First-principles data

crystal & symmetry & case & functional & result \\
\hline
MnCoP$_{6}$ & C2/m, #12 & neutral manganese vacancy, 32-atom cell & DFT (LDA) & mean density of states in a window of roughly ±0.4 eV centred on E$_{F}$ 0.462 states/eV per atom; spin polarization near the Fermi level -42.82 %; total spin moment per cell 4.837 Bohr magnetons; maximum spin magnetic moment on a single atom 1.828 Bohr magnetons \\
Au$_{3}$InBiSb & Amm2, #38 & - & hybrid DFT (HSE06) & mean density of states in a window of roughly ±0.4 eV centred on E$_{F}$ 0.310 states/eV per atom \\
Zr$_{2}$NbCN$_{2}$ & P$\bar{3}$m1, #164 & - & DFT (LDA) & mean density of states in a window of roughly ±0.4 eV centred on E$_{F}$ 0.328 states/eV per atom \\
cubic BaFeO$_{3}$ & - & antimony replacing iron, 1 in 7 & r²SCAN+rVV10 & mean density of states in a window of roughly ±0.4 eV centred on E$_{F}$ 0.120 states/eV per atom; spin polarization near the Fermi level 55.13 %; total spin moment per cell 25 Bohr magnetons; maximum spin magnetic moment on a single atom 3.425 Bohr magnetons \\
HfTiN$_{2}$ & R3m, #160 & neutral nitrogen vacancy (next to 3 Hf and 1 Ti), 28-atom cell & hybrid DFT (HSE06) & mean density of states in a window of roughly ±0.4 eV centred on E$_{F}$ 0.276 states/eV per atom \\
Sn$_{4}$S$_{3}$Se$_{2}$Te$_{3}$ & Cm, #8 & antimony replacing tin (next to 3 S, 2 Se and 1 Te), 1 in 8 & DFT-PBEsol & mean density of states in a window of roughly ±0.4 eV centred on E$_{F}$ 0.326 states/eV per atom \\
Mg$_{6}$In$_{8}$Ga & R$\bar{3}$, #148 & neutral interstitial indium, 30-atom cell & v2-sregTM & mean density of states in a window of roughly ±0.4 eV centred on E$_{F}$ 0.404 states/eV per atom \\
WAl$_{3}$ & Pmm2, #25 & neutral tungsten-on-aluminum antisite defect (site 2 of 3), 32-atom cell & HISS & mean density of states in a window of roughly ±0.4 eV centred on E$_{F}$ 0.264 states/eV per atom \\
MgYCu$_{4}$ & F$\bar{4}$3m, #216 & - & r²SCAN-L & mean density of states in a window of roughly ±0.4 eV centred on E$_{F}$ 0.448 states/eV per atom \\
Hf$_{4}$Ir$_{3}$Cu & Pmm2, #25 & neutral hafnium vacancy (next to 2 Hf and 7 Ir), 32-atom cell & DFT (r2SCAN) & mean density of states in a window of roughly ±0.4 eV centred on E$_{F}$ 0.569 states/eV per atom \\
SrPd2GaSi & P4/nmm & - & DFT (r2SCAN) & mean density of states in a window of roughly ±0.4 eV centred on E$_{F}$ 0.523 states/eV per atom \\
YCu$_{7}$O$_{12}$ & Im$\bar{3}$, #204 & neutral interstitial oxygen, 40-atom cell & DFT (LDA) & mean density of states in a window of roughly ±0.4 eV centred on E$_{F}$ 0.400 states/eV per atom \\